{"formula": "BeSi₄O₉", "sg": "Ccc2", "xc": "r2SCAN", "energy above competing phases [meV/atom]": 35}
{"formula": "Zr₃Si₂", "sg": "P4/mbm", "xc": "r²SCAN with the RPA's correction", "mean energy of a set of vacancies with the RPA's correction [eV]": 2.70}
{"formula": "Cu2Nb4O11", "sg": "P1", "xc": "r2SCAN", "bulk modulus [GPa]": 144}
{"formula": "monazite-type BiPO₄", "xc": "derived from HSE06, and from the study of self-trapping (r²SCAN, with the carrier's self-interaction removed), with any spin-orbit correction", "computed band gap, with any spin-orbit shift, less the depth of the self-trapped electron's level [eV]": 2.72}